First-principles data

LiLa2FeO6 in R-3, -2% biaxial strain in the (11-20) plane | GGA-PBEsol (remark: not the ground state) | magnetization M: 0.30 μB/atom
VFe3 in I4/mmm, on the lattice of VPt3 | GGA-PBEsol (remark: doubtful) | magnetization M: 1.38 μB/atom
copper metavanadate in P-1, No. 2 | rMS-RPBEl | magnetization M: 0.11 μB/atom
neptunium palladium silicide NpPd2Si2 in I4/mmm, No. 139, +3.6% biaxial strain in the (110) plane | r2SCAN meta-GGA (remark: not the ground state) | magnetization M: 0.81 μB/atom
manganese iridium oxide MnIrO4 in P21, No. 4, on the lattice of MnCoO4 | HSE06+D3(BJ) (remark: doubtful) | magnetization M: 0.33 μB/atom
CrPb intermetallic in P213, No. 198 | r2SCAN meta-GGA (remark: not the ground state) | magnetization M: 2.04 μB/atom
Au5Co intermetallic in Cmmm, No. 65 | GGA-PBEsol | magnetization M: 0.28 μB/atom
TiFe2Al intermetallic in P4/mmm, No. 123, -2.25% biaxial strain in the (100) plane, other dimensions held | r2SCAN meta-GGA | magnetization M: 0.15 μB/atom [experimental value: unstrained TiFe2Al (phase not stated): saturation moment per atom = 0.0275 μB (4.2 K)]
iron monoboride in I41/amd, No. 141, at 10 GPa | PBEsol+SOC | magnetization M: 0.64 μB/atom [experimental value: FeB (FeB type, Pnma) at ambient pressure: saturation moment per atom = 0.56 μB (bulk magnetic measurements)]
manganese cobalt germanide Mn5Co6Ge in Immm, No. 71 | GGA-PBEsol | magnetization M: 1.75 μB/atom
MnCdNi2 intermetallic in I4/mmm, No. 139 | PBEsol+SOC | magnetization M: 0.00 μB/atom
EuPtAl2 intermetallic in Cmcm, No. 63 | HSE12s | magnetization M: 1.81 μB/atom
LuMn2Sn2 in I4/mmm | GGA-PBEsol (remark: not the ground state) | magnetization M: 0.92 μB/atom
potassium barium iridium oxide K2BaIrO4 in I-4m2, No. 119, -1% biaxial strain in the (001) plane | optB88-vdW | magnetization M: 0.00 μB/atom
cobalt tin fluoride CoSnF6 in I4/m, No. 87, spins alternating (110) planes | HSE06 hybrid DFT | magnetization M: 0.00 μB/atom
SrVF6 in R-3m, spins alternating (10-10) planes | GGA-PBEsol | magnetization M: 0.00 μB/atom